Simulation summary

Task: estimate the GGA-PBE result for ordered Hf0.5Zr0.5Ge2SiO8 in No. 12 (remark: doubtful: it includes the strain energy of another functional's geometry).
Answer: E_mix (ref. HfGe2SiO8 and ZrGe2SiO8, both P2/m) 0.143 meV per atom